* adsorbate-free Ag(111) surface, ordered monolayer of the phosphonic acid C11H25O3P (R-PO(OH)2 → RPO3H* + ½ H2, R = undecyl), molecular coverage 3.97 nm⁻², 2 per periodic cell: rev-vdW-DF2 N_gauche in the tails 0 per cell, mean molecule–substrate bond count 3 per molecule, average distance from the adsorbate's O to the surface Ag atoms it is bonded to 2.38 Å
* clean rutile GeO₂(110) slab, ordered monolayer of the amine C18H39N (R-NH2 → RNH2*, R = octadecyl), molecular coverage 2.8 nm⁻², 1 per periodic cell: rev-vdW-DF2 (remark: sensitive to the slab's thickness) N_gauche in the tails 0 per cell, mean molecule–substrate bond count 1 per molecule, N(molecule)–Ge(surface) bond length 2.10 Å
* clean rutile TiO₂(110) slab, ordered monolayer of the thiol C11H24S (R-SH → RS* + H*, R = undecyl, H* on a surface anion), molecular coverage 3.49 nm⁻², 2 per periodic cell: rev-vdW-DF2 (remark: sensitive to the slab's thickness; protons moved, so the layer isn't quite the equation's product) N_gauche in the tails 0 per cell, mean molecule–substrate bond count 1 per molecule, average distance from the adsorbate's S to the surface Ti atoms it is bonded to 2.58 Å
* clean tetragonal W₂N(001) with the β-Mo₂N structure, ordered monolayer of the amine C12H27N (R-NH2 → RNH2*, R = dodecyl), molecular coverage 5.46 nm⁻², 1 per periodic cell: rev-vdW-DF2 N_gauche in the tails 0 per cell, mean molecule–substrate bond count 1 per molecule, N(molecule)–W(surface) bond length 2.26 Å
* bare Ni(111), ordered monolayer of the phosphonic acid C12H27O3P (R-PO(OH)2 → RPO3* + H2, R = dodecyl), 4.81 molecules per nm², 1 per cell: rev-vdW-DF2 N_gauche in the tails 0 per cell, mean molecule–substrate bond count 4 per molecule, average distance from the adsorbate's O to the surface Ni atoms it is bonded to 1.98 Å
* diamond(111) fully terminated by H, one H per top-layer C atom, ordered monolayer of the alkyne C20H38 (C-H* + R-C≡CH → C-CH=CHR*, R = octadecyl), molecular coverage 4.56 nm⁻², 1 per periodic cell: rev-vdW-DF2 N_gauche in the tails 0 per cell, mean molecule–substrate bond count 1 per molecule, bond length from the molecule's C to the surface's C 1.53 Å
* adsorbate-free Rh(111) surface, ordered monolayer of the phosphonic acid C11H26NO3P (R-PO(OH)2 → RPO3H* + ½ H2, R = 11-aminoundecyl), molecular coverage 4.02 nm⁻², 1 per periodic cell: rev-vdW-DF2 N_gauche in the tails 0 per cell, mean molecule–substrate bond count 2 per molecule, average distance from the adsorbate's O to the surface Rh atoms it is bonded to 2.13 Å
* adsorbate-free Au(111) surface, ordered monolayer of the amine C10H6F17N (R-NH2 → RNH2*, R = 1H,1H,2H,2H-perfluorodecyl), molecular coverage 2.29 nm⁻², 1 per periodic cell: rev-vdW-DF2 (remark: without the herringbone reconstruction) N_gauche in the tails 0 per cell, mean molecule–substrate bond count 1 per molecule, N(molecule)–Au(surface) bond length 2.41 Å